| formula | space group | method | remark | result |
|---|---|---|---|---|
| Ba3S2Se | P-3m1 | PBEsol | - | stiffness matrix element C13 32.92 GPa; stiffness matrix element C33 67.27 GPa; stiffness matrix element C44 33.86 GPa; Hill-averaged Poisson ratio 0.264; longitudinal sound velocity v_l (polycrystalline) 4.069 km s⁻¹; transverse elastic wave velocity in the polycrystal 2.304 km s⁻¹ |
| MgAg2SiTe4 | I-4, tetragonal | PBEsol | - | stiffness matrix element C13 40.37 GPa; stiffness matrix element C33 57.56 GPa; stiffness matrix element C44 18.74 GPa; Hill-averaged Poisson ratio 0.361; longitudinal sound velocity v_l (polycrystalline) 3.488 km s⁻¹; transverse elastic wave velocity in the polycrystal 1.629 km s⁻¹ |
| silver magnesium tin chloride (Ag2MgSnCl6) | R3, rhombohedral | PBEsol | - | stiffness matrix element C13 37.91 GPa; stiffness matrix element C33 51.17 GPa; stiffness matrix element C44 10.08 GPa; Hill-averaged Poisson ratio 0.409; longitudinal sound velocity v_l (polycrystalline) 3.715 km s⁻¹; transverse elastic wave velocity in the polycrystal 1.456 km s⁻¹ |
| barium lanthanum cobalt oxide (BaLaCoO4) | I4mm, tetragonal | PBEsol | - | stiffness matrix element C13 86.31 GPa; stiffness matrix element C33 118.8 GPa; stiffness matrix element C44 65.81 GPa; maximum spin magnetic moment on a single atom 1.887 Bohr magnetons; Hill-averaged Poisson ratio 0.291; longitudinal sound velocity v_l (polycrystalline) 5.325 km s⁻¹ |
| PdAuAgCu intermetallic | I-4m2, tetragonal | PBEsol | - | stiffness matrix element C13 150.8 GPa; stiffness matrix element C33 191.0 GPa; stiffness matrix element C44 69.17 GPa; Hill-averaged Poisson ratio 0.383; longitudinal sound velocity v_l (polycrystalline) 4.085 km s⁻¹; transverse elastic wave velocity in the polycrystal 1.777 km s⁻¹ |
| Al3PAsSb | P3m1, trigonal | r2SCAN | - | stiffness matrix element C13 35.70 GPa; stiffness matrix element C33 147.2 GPa; stiffness matrix element C44 36.22 GPa; Hill-averaged Poisson ratio 0.255; H_V (empirical estimate) 6.280 GPa; longitudinal sound velocity v_l (polycrystalline) 5.977 km s⁻¹ |
| CaLaZn | I4mm | PBEsol | - | stiffness matrix element C13 23.60 GPa; stiffness matrix element C33 48.82 GPa; stiffness matrix element C44 24.28 GPa; direction-averaged ω_p 2.816 eV; Drude ħω_p (ab-plane component) 3.390 eV; c-axis unscreened plasma energy 0.892 eV |
| AuPt2Zn intermetallic | I-4m2, tetragonal | PBEsol | - | stiffness matrix element C13 192.2 GPa; stiffness matrix element C33 254.2 GPa; stiffness matrix element C44 68.16 GPa; Hill-averaged Poisson ratio 0.405; longitudinal sound velocity v_l (polycrystalline) 3.872 km s⁻¹; transverse elastic wave velocity in the polycrystal 1.550 km s⁻¹ |
| LaHfIr2 intermetallic | P4/mmm, tetragonal | HSE06 | - | stiffness matrix element C13 112.2 GPa; stiffness matrix element C33 304.6 GPa; stiffness matrix element C44 44.00 GPa; Hill-averaged Poisson ratio 0.329; longitudinal sound velocity v_l (polycrystalline) 3.953 km s⁻¹; transverse elastic wave velocity in the polycrystal 1.997 km s⁻¹ |
| yttrium cobalt telluride (Y2Co2Te) | P-6m2, hexagonal | PBEsol | - | stiffness matrix element C13 66.27 GPa; stiffness matrix element C33 139.5 GPa; stiffness matrix element C44 48.41 GPa; maximum spin magnetic moment on a single atom 0.408 Bohr magnetons; Hill-averaged Poisson ratio 0.300; longitudinal sound velocity v_l (polycrystalline) 4.789 km s⁻¹ |
| TiPtAg intermetallic | I4mm, tetragonal | PBEsol | - | stiffness matrix element C13 123.8 GPa; stiffness matrix element C33 239.1 GPa; stiffness matrix element C44 82.05 GPa; Hill-averaged Poisson ratio 0.357 |
| Ru2CuZn intermetallic | P4mm, tetragonal | HSE06 | - | stiffness matrix element C13 150.1 GPa; stiffness matrix element C33 225.1 GPa; stiffness matrix element C44 132.5 GPa; Hill-averaged Poisson ratio 0.265; longitudinal sound velocity v_l (polycrystalline) 5.665 km s⁻¹; transverse elastic wave velocity in the polycrystal 3.206 km s⁻¹ |
| lanthanum platinum telluride (La2PtTe) | R-3m, rhombohedral | HISS | - | stiffness matrix element C13 46.24 GPa; stiffness matrix element C33 112.1 GPa; stiffness matrix element C44 16.18 GPa; Hill-averaged Poisson ratio 0.346; longitudinal sound velocity v_l (polycrystalline) 3.379 km s⁻¹; transverse elastic wave velocity in the polycrystal 1.639 km s⁻¹ |
| Li2SrPbSb2 | P-3m1 | PBEsol | - | stiffness matrix element C13 25.12 GPa; stiffness matrix element C33 50.32 GPa; stiffness matrix element C44 32.10 GPa; median optical transition energy 1.736 eV; Hill-averaged Poisson ratio 0.209; longitudinal sound velocity v_l (polycrystalline) 3.552 km s⁻¹ |
| PdCuZnAl intermetallic | P4mm, tetragonal | PBEsol | - | stiffness matrix element C13 139.4 GPa; stiffness matrix element C33 171.8 GPa; stiffness matrix element C44 92.92 GPa; direction-averaged ω_p 7.876 eV; Drude ħω_p (ab-plane component) 7.966 eV; c-axis unscreened plasma energy 7.694 eV |
| LuInW2O8 | P-3m1 | PBEsol | - | stiffness matrix element C13 18.67 GPa; stiffness matrix element C33 36.53 GPa; stiffness matrix element C44 9.46 GPa; Hill-averaged Poisson ratio 0.322; longitudinal sound velocity v_l (polycrystalline) 3.025 km s⁻¹; transverse elastic wave velocity in the polycrystal 1.549 km s⁻¹ |
| Mg2Cd2S3Se | R3m | PBEsol | - | stiffness matrix element C13 38.98 GPa; stiffness matrix element C33 88.86 GPa; stiffness matrix element C44 14.29 GPa; Hill-averaged Poisson ratio 0.363; longitudinal sound velocity v_l (polycrystalline) 4.543 km s⁻¹; transverse elastic wave velocity in the polycrystal 2.104 km s⁻¹ |
| MgSc2Hf intermetallic | P4/mmm, tetragonal | HSE06 | - | stiffness matrix element C13 49.40 GPa; stiffness matrix element C33 78.54 GPa; stiffness matrix element C44 72.07 GPa; Hill-averaged Poisson ratio 0.232; longitudinal sound velocity v_l (polycrystalline) 4.757 km s⁻¹; transverse elastic wave velocity in the polycrystal 2.810 km s⁻¹ |
| zirconium aluminum silicide (ZrAl2Si) | I4/mmm, tetragonal | PBEsol | - | stiffness matrix element C13 46.81 GPa; stiffness matrix element C33 216.8 GPa; stiffness matrix element C44 71.91 GPa; Hill-averaged Poisson ratio 0.222; longitudinal sound velocity v_l (polycrystalline) 7.191 km s⁻¹; transverse elastic wave velocity in the polycrystal 4.300 km s⁻¹ |
| PtCuAg2 | P4mm | PBEsol | - | stiffness matrix element C13 145.6 GPa; stiffness matrix element C33 179.1 GPa; stiffness matrix element C44 74.41 GPa; direction-averaged ω_p 6.821 eV; Drude ħω_p (ab-plane component) 7.059 eV; c-axis unscreened plasma energy 6.319 eV |
| Rb2ZnCl2Br2 | I4/mmm, tetragonal | LDA | - | stiffness matrix element C13 15.77 GPa; stiffness matrix element C33 48.83 GPa; stiffness matrix element C44 3.68 GPa; Hill-averaged Poisson ratio 0.343; longitudinal sound velocity v_l (polycrystalline) 3.143 km s⁻¹; transverse elastic wave velocity in the polycrystal 1.535 km s⁻¹ |
| ZrHf2Mo intermetallic | P4/mmm, tetragonal | PBEsol | - | stiffness matrix element C13 94.72 GPa; stiffness matrix element C33 150.8 GPa; stiffness matrix element C44 30.48 GPa; direction-averaged ω_p 5.625 eV; Drude ħω_p (ab-plane component) 6.141 eV; c-axis unscreened plasma energy 4.417 eV |
| Mg3Cd3S5Se | P3m1, trigonal | PBEsol | - | stiffness matrix element C13 42.13 GPa; stiffness matrix element C33 85.15 GPa; stiffness matrix element C44 15.19 GPa; Hill-averaged Poisson ratio 0.366; longitudinal sound velocity v_l (polycrystalline) 4.638 km s⁻¹; transverse elastic wave velocity in the polycrystal 2.135 km s⁻¹ |
| beta-Bi2Pd | - | PBEsol | - | stiffness matrix element C13 49.17 GPa; stiffness matrix element C33 79.24 GPa; stiffness matrix element C44 17.02 GPa; Hill-averaged Poisson ratio 0.368; longitudinal sound velocity v_l (polycrystalline) 2.775 km s⁻¹; transverse elastic wave velocity in the polycrystal 1.268 km s⁻¹ |
| potassium scandium telluride (KScTe2) | R-3m, rhombohedral | PBEsol | - | stiffness matrix element C13 20.30 GPa; stiffness matrix element C33 55.42 GPa; stiffness matrix element C44 21.64 GPa; Hill-averaged Poisson ratio 0.249; longitudinal sound velocity v_l (polycrystalline) 3.636 km s⁻¹; transverse elastic wave velocity in the polycrystal 2.101 km s⁻¹ |
| Mg3Zn4S5Se2 | R3m, rhombohedral | PBEsol | - | stiffness matrix element C13 40.70 GPa; stiffness matrix element C33 118.8 GPa; stiffness matrix element C44 16.28 GPa; Hill-averaged Poisson ratio 0.342; longitudinal sound velocity v_l (polycrystalline) 5.101 km s⁻¹; transverse elastic wave velocity in the polycrystal 2.500 km s⁻¹ |
| strontium platinum selenide (Sr2PtSe) | R-3m, rhombohedral | PBEsol | - | stiffness matrix element C13 36.31 GPa; stiffness matrix element C33 71.04 GPa; stiffness matrix element C44 35.77 GPa; Hill-averaged Poisson ratio 0.277; longitudinal sound velocity v_l (polycrystalline) 3.516 km s⁻¹; transverse elastic wave velocity in the polycrystal 1.953 km s⁻¹ |
| Cr3MnIn2 | P4mm | PBEsol | doubtful | stiffness matrix element C13 75.54 GPa; stiffness matrix element C33 145.2 GPa; stiffness matrix element C44 87.97 GPa; maximum spin magnetic moment on a single atom 2.380 Bohr magnetons; Hill-averaged Poisson ratio 0.220; longitudinal sound velocity v_l (polycrystalline) 4.845 km s⁻¹ |
| Hf3TeSe8 | R-3m, rhombohedral | rVV10 | - | stiffness matrix element C13 12.12 GPa; stiffness matrix element C33 37.24 GPa; stiffness matrix element C44 5.20 GPa; Hill-averaged Poisson ratio 0.288 |
| ordered AlP0.25As0.25Sb0.5 | P3m1, trigonal | PBEsol | - | stiffness matrix element C13 33.01 GPa; stiffness matrix element C33 131.9 GPa; stiffness matrix element C44 25.96 GPa; Hill-averaged Poisson ratio 0.279; H_V (empirical estimate) 4.948 GPa; longitudinal sound velocity v_l (polycrystalline) 5.332 km s⁻¹ |
| lanthanum indium sulfide (LaInS2) | R-3m, rhombohedral | optB88-vdW | - | stiffness matrix element C13 28.77 GPa; stiffness matrix element C33 62.93 GPa; stiffness matrix element C44 21.06 GPa; Hill-averaged Poisson ratio 0.285; longitudinal sound velocity v_l (polycrystalline) 3.937 km s⁻¹; transverse elastic wave velocity in the polycrystal 2.158 km s⁻¹ |
| HgAlPSe | R3m, rhombohedral | PBEsol | - | stiffness matrix element C13 46.05 GPa; stiffness matrix element C33 136.4 GPa; stiffness matrix element C44 24.03 GPa; Hill-averaged Poisson ratio 0.322; longitudinal sound velocity v_l (polycrystalline) 4.217 km s⁻¹; transverse elastic wave velocity in the polycrystal 2.163 km s⁻¹ |